With r2SCAN, we obtain for Hg8SeTe7 [R3m] a mean atomic volume of 34.8 Å³ per atom.

Calculations on Zr6TiSc [No. 187] with SCAN+rVV10 (remark: doubtful: it includes the strain energy of another functional's geometry) yield a formation energy per atom of 0.00 eV atom⁻¹.

Calculations on CdPd8 [No. 139] with PBEsol yield a density of states N(E) averaged over approximately EF ± 0.2 eV of 1.359 states/eV per atom.

With LDA, we obtain for AlFe3V2 [No. 123] a calculated bandgap energy of 0.00 eV.

With r2SCAN, we obtain for ScNiCr2O6 [R3] (remark: not the ground state) a mean atomic volume of 10.0 Å³ per atom.

With HSE06@PBE, we obtain for an isolated sheet of ZnSnSe2 a calculated lowest direct bandgap of 2.256 eV.

Calculations on Bi2UO6 [No. 164] with PBEsol+SOC yield a mean atomic volume of 13.7 Å³ per atom.

Calculations on C2As2F12N2Te4 [No. 14] (under 4 GPa pressure) with r²SCAN+D4 yield a me* of 1.09 m₀.